Simulation summary

With r2SCAN, we obtain for orthorhombic AlGaBi2O8 (space group Immm) an average bond length from Al to its 6 closest atoms of 1.940 Å.

With r2SCAN, we obtain for monoclinic Y2Al3S6 (space group C2) an average bond length from Al to its 6 closest atoms of 2.574 Å and an average bond length from Y to its 6 closest atoms of 2.778 Å.

Calculations on triclinic La4Y3AlO12 (space group P-1) with r2SCAN yield an average bond length from Al to its 6 closest atoms of 1.997 Å.

Calculations on triclinic Ir2AlInO8 (space group P-1) with r2SCAN yield an average bond length from Al to its 6 closest atoms of 1.924 Å.

With r2SCAN, we obtain for monoclinic Co3GaAlIn2 (space group C2/m) an average bond length from Al to its 6 closest atoms of 2.556 Å and an average bond length from In to its 6 closest atoms of 2.580 Å.

Calculations on monoclinic Al4Se3S2 (space group C2/m) with r2SCAN yield an average bond length from Al to its 6 closest atoms of 2.583 Å.

With r2SCAN, we obtain for orthorhombic Y3AlInN5 (space group Imm2) an average bond length from Al to its 6 closest atoms of 2.262 Å.

Calculations on monoclinic Al6As5Se (space group C2/m) with PBEsol yield an average bond length from Al to its 6 closest atoms of 2.631 Å.

Calculations on monoclinic La2Ir2Al2Ga (space group C2/m) with r2SCAN yield an average bond length from Al to its 6 closest atoms of 2.692 Å and an average bond length from Ga to its 6 closest atoms of 2.673 Å.

With HSE06, we obtain for Mg2GaAlIn2O8 (space group Cm) an average bond length from Al to its 6 closest atoms of 1.981 Å and an average bond length from In to its 6 closest atoms of 2.145 Å.

With PBEsol, we obtain for monoclinic YAl5N6 (space group P2/m) an average bond length from Al to its 6 closest atoms of 2.083 Å.

With HSE06, we obtain for Na4AlGaF10 (space group C2/m) an average bond length from Al to its 6 closest atoms of 1.807 Å and an average bond length from Ga to its 6 closest atoms of 1.893 Å.